{"formula": "InGaZnO4", "sg": "P2/m, #10", "case": "substitutional Si impurity at the Ga site next to a Zn antisite on the Ga site, Ga and Zn ordered in rows, charge 0, atom: Zn with 5 O at 1.98 to 2.22 Å, part of the defect", "xc": "r2SCAN ΔSCF", "remark": "such values missed their lab check, which had only other elements", "Zn 2p XPS chemical shift relative to the defect-free host [eV]": -0.03, "initial-state contribution to the Zn 2p core-level shift relative to the perfect crystal [eV]": -0.08, "final-state contribution to the Zn 2p core-level shift relative to the perfect crystal [eV]": 0.05}